Simulation summary

## InGa2AlO6 [R3], -2.25% strain applied along the [1-100] axis
HSE06@PBE results
calculated VBM–CBM gap: 4.6 eV

## phosgenite-type Pb2CO3Br2
WC results
calculated VBM–CBM gap: 2.6 eV